Computed values

Calculations on a rearranged form of bare β-Si3N4(0001), after replacing 2 N by 3 O at 2.7 places per nm² (1.50 nm² cell) with RPBE//r2SCAN+rVV10 (remark: a rebuilt layer, which a real surface needn't reach) yield a shift of the vacuum level from the unmodified surface (against the potential deep in the slab) of 0.21 eV.
Calculations on Cu substituting for Co at the coincidence interface of Si-terminated CoSi2(111) with N-terminated WC-type TaN(0001) (Co replaced by a solute atom 1.1 Å from the interface, coverage one solute per 0.86 nm², 7 and 12 surface cells matched, relative rotation 10.9°, TaN strained -2.2% and -2.2%) with DFT-r2SCAN (remark: not checked against measurements; an idealized interface, with no sites tried inside the TaN; a lower structure may exist; the clean interface may be only metastable) yield a segregation energy from a substitutional site in bulk CoSi2 (negative if bound) of -0.20 eV.
Calculations on wurtzite AlN with La on 4.17% of the cation sites (stress-free, one quasi-random Al46La2N48 cell, lowest unconstrained path found for polarization reversal in 48 formula units) with DFT (LDA) (remark: not checked against measurements) yield a switching barrier of 83.1 meV per formula unit.
With RPBE//rev-vdW-DF2, we obtain for CCHC(C)CHCHCC(a) → CCHCCHCHCC(a) + C(a) on the ruthenium (0001) surface an activation barrier from the adsorbed reactant of 0.96 eV.